Crystal & Symmetry & Functional & Remark & Energy of mixing ΔE$_{mix}$ (reference states: PdSn and PtSn, both in space group Pnma) [meV per atom] \\
\hline
PdPtSn2 & Pmn21 & LDA & doubtful: it includes the strain energy of another functional's geometry & -11.82 \\